Simulation summary

crystal	symmetry	method	formation energy from the elements [eV atom⁻¹]
Mg$_{2}$Si$_{3}$O$_{8}$	No. 12	HSE06 hybrid DFT	-2.81